Calculated properties

Q: What does r2SCAN meta-GGA give for Co₂Rh₃Ir₃ (Immm)?
A: The mean Bader charge (Co) is 0.42 e, the mean Bader charge (Rh) is -0.01 e and the mean Bader charge (Ir) is -0.27 e.

Q: What does r2SCAN meta-GGA give for Mg₆GaO₈ (Fm-3m)?
A: The magnetisation is 0.079 T and the spin polarisation at Fermi level is -100 %.

Task: estimate the r2SCAN+U shifted to the HSE06 gap result for InTiF₅ (Immm).
Answer: refractive index at 589 nm (along a) 1.75, refractive index at 589 nm (along b) 1.85 and refractive index at 589 nm (along c) 1.74

Task: estimate the r2SCAN meta-GGA result for Mn₃Ni (P4/mmm).
Answer: magnetic moment 1.20 μB/atom